First-principles data

formula & symmetry & case & theory & remark & result \\
\hline
AgInTe$_4$Zn$_2$ & I-4 & carriers: holes & HSE06 with spin-orbit coupling where it matters, averaged at 300 K, over all directions & - & HSE06 mean hole effective mass m$_h$* 0.46 m₀ \\
HfO$_4$Sr$_2$ & P4$_2$/ncm & (001) face & the study of adsorption in HSE06 (starting from r2SCAN's structures) & - & fluorine adsorption energy calculated with the HSE06 hybrid functional 0.81 eV \\
ordered Cd$_{0.25}$Zn$_{0.75}$Te & I-42m & - & HSE06+D3 & - & calculated smallest direct band-gap energy E$_g$,dir 2.18 eV; calculated E$_g$ (with SOC) 1.88 eV; ρ$_{calc}$ 5.88 g/cc; energy above the convex hull of competing phases 6 meV per atom \\
O$_{11}$Sr$_4$Zr$_4$ & Pm & Cu$_\text{i}$ center & r2SCAN meta-GGA & may include the filling of a band & interstitial copper binding energy -2.82 eV \\